With r2SCAN+rVV10, we obtain for Sr2Mg3Se5 [C2/m] a theoretical direct gap Eg^dir of 2.85 eV.